[a mean-field microkinetic model on optB88-vdW//rev-vdW-DF2 (worse than guessing on published processes)] Ru thermal ALD on Ru(0001) with RuF5 as the precursor and CH3CH2OH as the co-reactant, doses: 10 Pa for 2 s then 100 Pa for 10 s, with 5 s purges (remark: this model missed its lab check; no growth of Ru, with solid C favoured; that may be false, as this functional puts deposition too far uphill; the outcome rests on a by-product's vapour pressure, which is very unsure): net Ru growth per cycle at 200 °C = 0.079 atoms/nm²
[r2SCAN] amorphous 1:2:1 indium-gallium-zinc oxide, In atom (neighbours O at 2.10, 2.10, 2.11, 2.16 and 2.28 Å; nearest metal Zn at 2.91 Å; 2.39 Å from the defect) at an O vacancy (charge +1; the missing O was bonded to 1 In, 2 Ga and 1 Zn; nearest metals Ga at 1.8 Å, In at 2.4 Å, Ga at 2.4 Å, Zn at 2.4 Å and Ga at 3.5 Å) (remark: not checked against measurements; a learned potential made the glass; this method's Ga and In couplings were 30 to 70% too small in two measured radicals; the isotropic part lacks core polarization; this form is never the stable one in HSE06): A_iso(¹¹⁵In) = 122 MHz, ¹¹⁵In hyperfine interaction along the principal axis of weakest coupling = 114 MHz, intermediate-magnitude principal value of the ¹¹⁵In hyperfine tensor = 115 MHz, ¹¹⁵In A-tensor principal value (largest by absolute value) = 136 MHz
[HSE06] an O vacancy holding one H in amorphous In-Ga-Zn oxide (In:Ga:Zn = 1:4:1), mean over 6 sites with 1 In + 2 Ga around the site (remark: a learned potential made the glass; not checked against measurements; the RPA puts such levels lower in energy; some of its traps are shallow in r2SCAN, and may ionise in a larger cell): E_CBM - E(+1/-1) = -0.59 eV, position of the +1/-1 charge-state transition below the conduction band bottom, once each charge state has taken any downhill hop = -0.65 eV
[ωB97X-D3(BJ)] gaseous SeMe(SiH3)⁻, doublet, in loosely held pieces, anion of: methyl(silyl)selenium: internuclear separation R(Se–C) = 3.479 Å, internuclear separation R(Se–Si) = 2.184 Å
[PBEsol ΔSCF on r2SCAN+rVV10 geometries] Si0.5Ge0.5(100)-2×1 with 1 ML of H (one on every dimer atom), surface Ge atom (bonded to H and 2 Ge, and to Hf of the adsorbate; 0.2 Å above the adsorbate-free surface's top heavy atom) beside reacted Hf(OMe)4 (inserted into a surface Ge-Si bond), at a coverage of 0.82/nm² (remark: its lab check passed, but had no case like this; one random arrangement of the alloy; a 3p hole stands in for the 3d one; other products may be lower): Ge 3d5/2 core ionization energy (relative to the vacuum level of the surface with no adsorbate, calibrated using one experimental peak) = 33.31 eV, Ge 3d5/2 chemical shift referenced to the substrate's own Ge 3d5/2 line = -0.37 eV
[transition-state theory on ωB97M-V//r2SCAN+rVV10] amorphous SiO2 with 4.1 OH per nm², reaction [C6H4N3]* + Ru(tmm)(CO)3 → [C6H4N3]Ru(tmm)(CO)2* + CO (Ru(tmm)(CO)3 = tricarbonyl(trimethylenemethane)ruthenium) at a full inhibitor layer of benzotriazole (bound by benzotriazole + OH* → C6H4N3* + H2O; 2.1 per nm²), less one molecule per cell,, 1.45 nm² cell, gas at 10 Pa (remark: not checked against measurements; a lower path may exist; an unconfirmed saddle; one patch of a glass that a learned potential made; the reference layer relaxed to a lower form; the slab has a lower form; with estimated vibrations): log10(r_net / s⁻¹) per site at 150 °C, competing reactions neglected = -15.7, log10(r_net / s⁻¹) per site at 250 °C, competing reactions neglected = -12.9, log10(r_net / s⁻¹) per site at 350 °C, competing reactions neglected = -10.9
[rev-vdW-DF2 on r2SCAN+rVV10 geometries] phosphosilicate glass (P/Si molar ratio 0.125, simulated as Si32P4O74), reaction Si-O + HCl → Si-Cl + H-O of one molecule with one Si-O bond, single reaction site picked for a low TS: breaking bond 1.63 Å, first shell of attacked Si 4 O, first shell of leaving O 2 Si, angle at leaving atom 127° (remark: barely checked against measurements; the glass is a bond-switching model; probably about 0.2 eV too low, to judge by coupled cluster on molecules): TS energy (relative to the isolated molecule and bare glass) = 0.62 eV, ΔE‡ relative to the molecule's lowest minimum beside the bond = 0.92 eV
[LC-ωPBE-D3(BJ)/SMD//B3LYP-D4] the aqueous oxidation of the Si-Ge bond of Si(OSiH3)2(GeH3)-GeH3 (a cluster model of SiGe under its native oxide) by H2O2, 3 further explicit waters, etchant at 1 mol/L, multistep oxidation (remark: this method missed its lab check; ωB97M-V's barriers for Ge and SiGe are far above those from measured etch rates): Gibbs energy of activation at 25 °C taken as the largest increase from the reactants or any preceding minimum = 119.6 kJ mol⁻¹, log10 of the Eyring rate constant per bond (s⁻¹) at 25 °C and 1 M etchant = -8.2
[HSE06 on r2SCAN+rVV10 geometries] h-BN-like Al0.75Sc0.25N with 16.7% Ga substitution on the cation sublattice, layers constrained to be planar, epitaxial constraint: wurtzite-phase (0001), biaxial strain +3%, single quasirandom configuration, Al28Sc12Ga8N48 (remark: not checked against measurements): energy relative to the wurtzite film = 155.2 meV per formula unit
[harmonic transition-state theory on optB88-vdW//rev-vdW-DF2] surface reaction Zn(C2H5)Cl_ads → Zn(C2H5)_ads + Cl_ads on single-crystal Co(0001) (remark: the same calculation in rev-vdW-DF2 missed its lab check on barriers; no saddle, as the path falls straight to the products; a reactant or product has no intact minimum): log10 of the reverse rate coefficient in s⁻¹ per surface site at 300 °C, for unit coverages of the reacting species = 8.6
[r2SCAN-D4//rev-vdW-DF2] sublimation In2(C8H18As)2(Et)4(s) → In2(C8H18As)2(Et)4(g) (C8H18As has SMILES CC(C)(C)[As-]C(C)(C)C), molecular crystal, SG P2/c, 2 f.u./primitive cell (remark: the same calculation in rev-vdW-DF2 missed its lab check on differences between like compounds): static-lattice sublimation energy = 137.7 kJ mol⁻¹, subl. enthalpy (298 K, ΔE_static − 2RT approximation) = 132.7 kJ mol⁻¹, dispersion component (D4) of the static energy of sublimation = 99.2 kJ mol⁻¹
[ωB97M-V//ωB97X-D3(BJ)] protonolysis reaction PtCl2(CO)2(g) + HI(g) → PtClI(CO)2(g) + HCl(g): Eckart tunneling correction factor for the highest transition state at 100 °C = 1.4, Eckart tunneling correction factor for the highest transition state at 200 °C = 1.3, Eckart tunneling correction factor for the highest transition state at 300 °C = 1.2, Eckart tunneling correction factor for the highest transition state at 400 °C = 1.1
[r2SCAN] B2 RuAl (Pm-3m), Fe on Al's site (remark: not checked against measurements): relaxation volume = -1.0 Å³, solute local moment = 2.8 μB, change in total magnetic moment due to the defect = 3.2 μB, slope of the defect formation energy versus biaxial strain in the (001) plane (tensile positive) = 15 meV/%, strain derivative of the defect formation energy under uniaxial tension along [100] = 5 meV/%
[optB88-vdW//rev-vdW-DF2] CH2CNH adsorbed on the Cu (111) facet (remark: the same calculation in rev-vdW-DF2 missed its lab check): adsorption energy ΔE_ads (exothermic negative) = -0.73 eV, formation energy relative to CH4(g), NH3(g) and H2(g) = 3.50 eV
[DD-RSH-CAM] GaP, Ni(Ga) (remark: this method missed its lab check): highest stable charge state = 0.00 e, lowest stable defect charge state = -1 e
[transition-state theory on rev-vdW-DF2//r2SCAN+rVV10] bare Mo(110), reaction [CH3O3S]* + MoCl5 → Cl* + [CH3O3S]MoCl4* at a full inhibitor layer of methanesulfonic acid (bound by MeSO3H → CH3SO3* + ½ H2; 5.9 per nm²), 1.54 nm² cell, gas at 10 Pa (remark: not checked against measurements; each molecule is taken to wait as the bound ion; from a constrained structure, not a true saddle; includes a rearrangement of the surface; the top may be a constrained point on the way into the layer; with estimated vibrations): log10(k_−1/s⁻¹) for the reverse step at 400 °C = 12.2
[r2SCAN + T-matrix and Boltzmann transport] monoclinic HfO2 (No. 14), Sc(Hf), -1 charge state, 1 × 10²⁰ defects per cm³, excluding phonon scattering by free carriers (remark: this method missed its lab check on dopants that give free carriers; the defect's scattering is probably a little low; the host's anharmonic force constants fit less well than usual): average inverse relaxation time for phonon-defect scattering at 1.5 THz = 0.74 ns⁻¹, average inverse relaxation time for phonon-defect scattering at 2 THz = 2.2 ns⁻¹, average inverse relaxation time for phonon-defect scattering at 3 THz = 14 ns⁻¹, average inverse relaxation time for phonon-defect scattering at 4 THz = 43 ns⁻¹, average inverse relaxation time for phonon-defect scattering at 6 THz = 53 ns⁻¹, average inverse relaxation time for phonon-defect scattering at 8 THz = 46 ns⁻¹
[LDA] 5-layer stack of BN in Ab Bc Ca Bc Cb stacking, registry given bottom first, anions in caps (remark: not checked against measurements): out-of-plane distance between the interfacial atomic planes of layers 1 and 2 from the bottom = 3.228 Å, out-of-plane distance between the interfacial atomic planes of layers 2 and 3 from the bottom = 3.232 Å, out-of-plane distance between the interfacial atomic planes of layers 3 and 4 from the bottom = 3.228 Å, out-of-plane distance between the interfacial atomic planes of layers 4 and 5 from the bottom = 3.248 Å
[rev-vdW-DF2] cyclo[C(CH3)CH2CH2CHCH] adsorbed on Sc/Si-terminated ScSi(010) (axes c < a < b) (remark: the program warned about an electronic state): net charge of the adsorbed species by Bader analysis = -0.71 e, Δφ on adsorption at 1.16 nm² per adsorbate = -0.06 eV, highest harmonic vibrational frequency of the adsorbate = 3018 1/cm
[r2SCAN] α-Ga2O3 (No. 167), Ta(Ga), defect charge of +2: Ta displacement from the ideal lattice site = 0.03 Å
[HSE06 (relaxed in HSE06)] H interstitial in amorphous In-Ga-Zn-O (In:Ga:Zn = 1:1:2), mean of the values at the individual sites (remark: a learned potential made the glass; not checked against measurements; only 11 of 32 sites gave a value; in r2SCAN it would probably ionise first at some sites; a larger cell would probably lower r2SCAN's barrier at most sites): lowest activation energy for one-step transfer of H from metal to oxygen forming OH, charge -1 = 1.27 eV
[RPBE//r2SCAN+rVV10] initially bare TiN(100), after adsorbing 5.6 F per nm², 0.71 nm² cell: Φ = 5.54 eV, Φ(modified) − Φ(unmodified) = 2.90 eV
[r2SCAN + Landauer transport] boundary in a bicrystal of MnP-type NiSi twinned on (011) (remark: this method missed its lab check on pure metals' clean boundaries): AR = 1.83 fΩ m², mean reflection coefficient for electrons = 50.8 %, Landauer conductance per unit cross-sectional area = 0.2771 ×10¹⁵ S/m²
[transition-state theory on r2SCAN+rVV10] otherwise clean Ge(001)-2x1, the first atom's dimer partner being one As atom, reaction H* + H* → H2(g) (recombinative desorption) at neighbouring atoms of two dimers in one row (Ge-H and Ge-H), surface supercell of 2.56 nm² (remark: this method missed its lab check on barriers): log10 of the rate coefficient for crossing the barrier, in s⁻¹, at 300 °C = -0.4, log10 of the rate coefficient for crossing the barrier, in s⁻¹, at 400 °C = 1.6, log10 of the rate coefficient for crossing the barrier, in s⁻¹, at 500 °C = 3.1